Simulation summary

the reaction CH2NH* → CHNH* + H* on Ru(0001)
functional: harmonic transition-state theory on RPBE//rev-vdW-DF2
log10 of the rate constant of the forward reaction in s⁻¹ at 200 °C: 12.2
log10 of the rate constant of the forward reaction in s⁻¹ at 300 °C: 12.4
log10 of the rate constant of the forward reaction in s⁻¹ at 400 °C: 12.5
base-10 logarithm of the per-site reverse rate constant in s⁻¹ at 300 °C and unit coverages: 7.8
log10 of the reaction probability per gas-surface collision at 300 °C: 0.0